First-principles data

| formula | case | functional | remark | result |
|---|---|---|---|---|
| graphene-supported Ni_3 cluster | lowest-energy structure found, unreacted with the surface | DFT-PBEsol | the same calculation in r2SCAN+rVV10 missed its lab check | energy released per atom when isolated adatoms aggregate into the cluster (positive if exothermic) 0.72 eV; detachment energy of one atom to an isolated adatom 1.75 eV; energy per atom relative to the bulk metal 2.64 eV; cluster binding energy per atom with respect to atoms in vacuum (> 0 if bound) 2.82 eV |
| wurtzite AlN alloyed with La at 8.33% of the cation sites | (0001) growth plane, 0% biaxial strain, disorder represented by a single quasi-random Al₄₄La₄N₄₈ supercell | DFT (LDA) | not checked against measurements | static dielectric constant perpendicular to c at fixed strain 9.85; static dielectric tensor component ε33 at fixed strain 11.85 |